| formula | system | method | remark | impurity segregation energy with respect to the substitutional position in bulk Mo (negative = attractive) [eV] |
|---|---|---|---|---|
| S at the Σ17 (530)[001] STGB in bcc Mo | solute at the most compressed Mo site of the GB, 1 atom per 0.87 nm² | DFT-r2SCAN | this method missed its lab check | -1.72 |